α-cristobalite SiO2(101) with 4.9 single silanols per nm², reaction O-H* + CrO2Cl2 → O-CrO2Cl* + HCl (first ligand exchange), 1.63 nm² cell
functional: HSE06-D3(BJ)//r²SCAN+rVV10
remark: r2SCAN+rVV10 missed its lab check on barriers
activation energy with respect to the adsorbed reactant: 0.71 eV
ΔE‡ measured from the infinitely separated reactants: 0.21 eV
reverse reaction barrier relative to the adsorbed product state: 0.55 eV
overall kinetic barrier for reaction and desorption (largest cumulative climb between any state and a later one): 0.71 eV

gallium monoarsenide (GaAs), hydrogen in an interstitial position neighboring a nitrogen-for-arsenic substitution, charge 0, spin 1/2, about C3v symmetry, nucleus: As with 4 Ga at 2.43 to 2.45 Å, 2.43 Å from the atom with the most spin, mean of 3 alike
functional: HSE06
remark: the isotropic part lacks core polarization; in a test radical the isotropic part was over 25% off the all-electron value
smallest-magnitude principal value of the ⁷⁵As hyperfine tensor: 52.1 MHz
intermediate-magnitude principal value of the ⁷⁵As hyperfine tensor: 56.4 MHz
arsenic-75 hyperfine tensor eigenvalue with the largest absolute value: 97.1 MHz

a-InGaZnO$_{4}$ (cooling rate 3 K/ps), O atom (neighbours Ga at 1.82 Å (which has 4 O), Zn at 1.94 Å (4 O), In at 2.07 Å (5 O)), defect-free, quenched sample 6
functional: r²SCAN ΔSCF
remark: not checked against measurements; a learned potential made the glass
O 1s core-level shift (CLS) from the mean O binding energy in the pristine film: -0.09 eV

diantimony tritelluride (Sb$_{2}$Te$_{3}$), recoil event initiated on the antimony sublattice, tetradymite structure, bonded to 6 Te, 140-atom cell at 0 K, at r2SCAN+rVV10's lattice, kicked about 3° off the line of one of its bonds, towards that neighbour, 3° from pointing at a bonded neighbour, 54° from the c axis, on a line that passes 0.1 Å from the Te atom 3.0 Å ahead, one trajectory after a recoil of 14.3 eV
functional: r²SCAN molecular dynamics
potential energy relative to the perfect crystal at 78.21 fs: 7.12 eV
potential energy relative to the perfect crystal at 115.29 fs: 6.28 eV
potential energy relative to the perfect crystal at 172.8 fs: 8.71 eV
potential energy relative to the perfect crystal at 255.3 fs: 10.26 eV
potential energy relative to the perfect crystal at 382.8 fs: 8.43 eV
potential energy relative to the perfect crystal at 577.8 fs: 7.12 eV

pristine Si$_{0.5}$Ge$_{0.5}$(100) with buckled dimers in a p(2×2) arrangement, surface Si atom (bonded to 2 Si and Ge, and to Cl of the adsorbate; 0.7 Å below the adsorbate-free surface's top heavy atom) beside intact adsorbed HfCl4, coverage 0.82 per nm²
functional: r²SCAN on r²SCAN+rVV10 geometries
remark: one random arrangement of the alloy
Bader effective charge of silicon in the ground state: 0.13 e
final-state Bader charge of Si, including the core-hole charge: -0.61 e

magnesium monoxide (MgO), rhodium-for-magnesium substitution, net spin 1 μB at charge 0 and 2 μB at charge -1
functional: HISS
remark: this method missed its lab check
(0/−1) defect level above the top of the valence band: 5.05 eV
(0/−1) defect level below the bottom of the conduction band: 2.76 eV

Mg at the Σ11 (332)[1-10] symmetric tilt grain boundary in fcc Al, substituting on the most open Al site, one solute atom per 1.12 nm²
functional: r²SCAN
remark: this method missed its lab check
impurity segregation energy with respect to the substitutional position in bulk Al (negative = attractive): -0.25 eV

substitutional N on an O site near the amorphous SiO$_{2}$/amorphous InGaZnO$_{4}$ interface, 6.5 Å into the amorphous InGaZnO4 from interface 1, at a site bonded to 1 Ga + 1 In + 1 Zn
functional: HSE06
remark: one site in one model; a metastable level; the glass itself may hold the carrier; includes a wider rearrangement of the stack; its depth differs with its charge; this method missed its lab check
E$_{t}$ − E$_{v}$ (+1/0), a-SiO$_{2}$: 2.43 eV
(+1/0) charge transition level below the CBM of amorphous SiO$_{2}$: 5.04 eV